Within DFT-r2SCAN, interstitial He in Si2N2O (Cmc21) (in the lowest form on its migration path) (remark: not checked against measurements) is found to have a lowest eigenvalue of the elastic dipole tensor in charge state 0 (positive for lattice expansion) of 2.3 eV, a middle principal value of the elastic dipole tensor P_ij at q = 0 (positive = expands the crystal) of 2.6 eV and a largest principal value of the elastic dipole tensor in charge state 0 (positive for lattice expansion) of 4.1 eV.